DFT results

[TASK on r2SCAN geometries] heavily sulfur-doped GaSb (F-43m, 1.1×10²¹ dopant atoms/cm³ on 6.25% of the antimony sites), non-SOC calculation, ordered array of charge-neutral dopants, undoped r2SCAN+rVV10 cell parameters (remark: not checked against measurements; the sampled k-points may miss some valleys): EF relative to the CB edge (undoped host, equal number of excess electrons, jellium countercharge) = 0.682 eV
[LAK on r2SCAN geometries] heavily doped BAs (F-43m) with 1.56% substitution of As by Se ([Se] = 5.7×10²⁰ cm⁻³), periodic dopants in the neutral charge state, lattice vectors of the r2SCAN-relaxed undoped host, spin-orbit effects omitted (remark: not checked against measurements): Fermi level position above the conduction band edge of the undoped host in the rigid-band approximation (RBA) at the same electron count = 0.193 eV, electronic density of states at EF from the undoped band structure, rigidly filled with the same number of conduction electrons = 4.7e+21 per eV per cm³
[r2SCAN] hexagonal GaN (P63mc) in which Cl substitutes for 1.39% of the N (dopant concentration 6.1×10²⁰ cm⁻³), periodic dopants in the neutral charge state, lattice vectors of the r2SCAN-relaxed undoped host, spin-orbit effects omitted (remark: not checked against measurements): Fermi level position above the conduction band edge of the undoped host in the rigid-band approximation (RBA) at the same electron count = 1.338 eV, electronic density of states at EF from the undoped band structure, rigidly filled with the same number of conduction electrons = 2e+21 per eV per cm³
[HSE06 on r2SCAN geometries] InSb (F-43m) with Te on 3.12% of the Sb sites (4.5×10²⁰ cm⁻³), periodic array of neutral dopants, at the undoped r2SCAN+rVV10 lattice, no spin-orbit coupling (remark: not checked against measurements; the sampled k-points may miss some valleys): Fermi level position above the CBM = 0.983 eV